{"compound": "Co", "space_group": "No. 194", "system": "vacancy-trapped carbon, ferromagnetic", "method": "PBEsol on rescaled RPBE geometries", "remark": "not checked against measurements", "log₁₀ cv for 50% C trapping at 100 °C (cv in vacancies per host atom)": -6.0, "log₁₀ cv for 50% C trapping at 400 °C (cv in vacancies per host atom)": -3.8, "log₁₀ cv for 50% C trapping at 800 °C (cv in vacancies per host atom)": -2.7}
{"compound": "HfB2", "space_group": "P6/mmm", "system": "C trapped at a vacancy of Hf", "method": "DFT-r2SCAN", "remark": "not checked against measurements", "log₁₀ cv for 50% C trapping at 100 °C (cv in vacancies per host atom)": -17.5, "log₁₀ cv for 50% C trapping at 400 °C (cv in vacancies per host atom)": -10.4, "log₁₀ cv for 50% C trapping at 800 °C (cv in vacancies per host atom)": -7.1}